Simulation summary

orthorhombic Sn₂CaO₃ (space group Pnma, orthorhombic) by r²SCAN+D3(BJ) → formation energy -2.02 eV per atom
monoclinic Co₈Nb₃Ta₅ (space group Cm, monoclinic) by MACE-MPA-0 (machine-learned potential) → formation energy -0.19 eV per atom
ScAuZnIn (space group F-43m) by HSE06 (remark: doubtful: it includes the strain energy of another functional's geometry) → formation energy -0.50 eV per atom
tetragonal FeMnTa₂ (space group P4/mmm, tetragonal) by HSE06 (remark: doubtful: it includes the strain energy of another functional's geometry) → formation energy 0.25 eV per atom
tetragonal Sn₂WTa₅ (space group P4̄m2, tetragonal) by vdW-DF-cx (remark: doubtful: it includes the strain energy of another functional's geometry) → formation energy 0.00 eV per atom
rhombohedral Mo₂V₃ (space group R3̄m, rhombohedral) by PBEsol → formation energy -0.12 eV per atom
CrPt5 (space group P4/mmm) by r²SCAN+rVV10 (remark: doubtful: it includes the strain energy of another functional's geometry) → formation energy -0.14 eV per atom
Co20Al3B6 (space group Fm-3m) by r²SCAN+rVV10 → formation energy -0.22 eV per atom